DFT results

Formula	Space group	System	Theory	Remark	Isotropic component of the ⁹¹Zr hyperfine tensor [MHz]
monoclinic ZrO₂	P2₁/c	Al–F complex (Al_Zr–Fᵢ), charge -1, spin 1/2, about C1 symmetry, nucleus: Zr with 7 O at 2.09 to 2.29 Å and 1 F at 2.15 Å, 2.21 Å from the atom with the most spin	HSE06	this charge is never the stable one; the isotropic part is numerically unsure by about 3 MHz; the isotropic part lacks core polarization	12.7